DFT results

Formula & Theory & Remark & Result \\
\hline
amorphous Al61La27Nb12 oxide & r2SCAN+rVV10 & a learned potential made the glass; this method failed its lab check; its conductivities tend to be low & AF thermal conductivity at 100 K 0.410 W m-1 K-1; AF thermal conductivity at 150 K 0.599 W m-1 K-1; AF thermal conductivity at 200 K 0.741 W m-1 K-1; AF thermal conductivity at 250 K 0.845 W m-1 K-1; AF thermal conductivity at 400 K 1.02 W m-1 K-1; AF thermal conductivity at 500 K 1.07 W m-1 K-1 \\
a-S-Sb (21 at.% Sb, balance S) & r2SCAN+rVV10 & a learned potential made the glass; this method failed its lab check; its conductivities tend to be low & AF thermal conductivity at 600 K 0.165 W m-1 K-1 \\
a-In-Hf-Ga-O (cation ratio In:Hf:Ga = 75:20:5) & r2SCAN+rVV10 & a learned potential made the glass; this method failed its lab check; its conductivities tend to be low & AF thermal conductivity at 600 K 0.920 W m-1 K-1 \\
a-(Si0.35Ti0.07Te0.58)O2 & r2SCAN+rVV10 & a learned potential made the glass; this method failed its lab check; its conductivities tend to be low & AF thermal conductivity at 600 K 0.646 W m-1 K-1 \\
a-Si-Ca-P-O (cation ratio Si:Ca:P = 50:40:10) & r2SCAN+rVV10 & a learned potential made the glass; this method failed its lab check; its conductivities tend to be low & AF thermal conductivity at 100 K 0.441 W m-1 K-1; AF thermal conductivity at 150 K 0.584 W m-1 K-1; AF thermal conductivity at 200 K 0.674 W m-1 K-1; AF thermal conductivity at 250 K 0.735 W m-1 K-1; AF thermal conductivity at 400 K 0.838 W m-1 K-1; AF thermal conductivity at 500 K 0.875 W m-1 K-1 \\
a-Ta-Si-Nb-O (cation ratio Ta:Si:Nb = 52:33:15) & r2SCAN+rVV10 & a learned potential made the glass; this method failed its lab check; its conductivities tend to be low & AF thermal conductivity at 600 K 0.756 W m-1 K-1 \\
amorphous Si52La35Al13 oxynitride with 37% N & r2SCAN+rVV10 & a learned potential made the glass; this method failed its lab check; its conductivities tend to be low & AF thermal conductivity at 100 K 0.346 W m-1 K-1; AF thermal conductivity at 150 K 0.483 W m-1 K-1; AF thermal conductivity at 200 K 0.583 W m-1 K-1; AF thermal conductivity at 250 K 0.657 W m-1 K-1; AF thermal conductivity at 400 K 0.783 W m-1 K-1; AF thermal conductivity at 500 K 0.826 W m-1 K-1 \\
a-Te-Sb-As-Sn (27 at.% Sb, 22 at.% As and 15 at.% Sn, balance Te) & r2SCAN+rVV10 & a learned potential made the glass; this method failed its lab check; its conductivities tend to be low & AF thermal conductivity at 600 K 0.168 W m-1 K-1 \\
a-Sn-Zn-Ga-O (cation ratio Sn:Zn:Ga = 41:39:20) & r2SCAN+rVV10 & a learned potential made the glass; this method failed its lab check; its conductivities tend to be low & AF thermal conductivity at 100 K 0.451 W m-1 K-1; AF thermal conductivity at 150 K 0.595 W m-1 K-1; AF thermal conductivity at 200 K 0.693 W m-1 K-1; AF thermal conductivity at 250 K 0.762 W m-1 K-1; AF thermal conductivity at 400 K 0.868 W m-1 K-1; AF thermal conductivity at 500 K 0.901 W m-1 K-1 \\
a-IGZO (Zn:Ga:In = 38:37:25) & r2SCAN+rVV10 & a learned potential made the glass; this method failed its lab check; its conductivities tend to be low & AF thermal conductivity at 600 K 0.863 W m-1 K-1 \\
a-Hf28.9Al11.3O29.9N29.9 & r2SCAN+rVV10 & a learned potential made the glass; this method failed its lab check; its conductivities tend to be low & AF thermal conductivity at 100 K 0.356 W m-1 K-1; AF thermal conductivity at 150 K 0.492 W m-1 K-1; AF thermal conductivity at 200 K 0.603 W m-1 K-1; AF thermal conductivity at 250 K 0.690 W m-1 K-1; AF thermal conductivity at 400 K 0.838 W m-1 K-1; AF thermal conductivity at 500 K 0.887 W m-1 K-1 \\
a-(Hf0.69Si0.31)O2 & r2SCAN+rVV10 & a learned potential made the glass; this method failed its lab check; its conductivities tend to be low & AF thermal conductivity at 100 K 0.341 W m-1 K-1; AF thermal conductivity at 150 K 0.462 W m-1 K-1; AF thermal conductivity at 200 K 0.553 W m-1 K-1; AF thermal conductivity at 250 K 0.620 W m-1 K-1; AF thermal conductivity at 400 K 0.735 W m-1 K-1; AF thermal conductivity at 500 K 0.773 W m-1 K-1 \\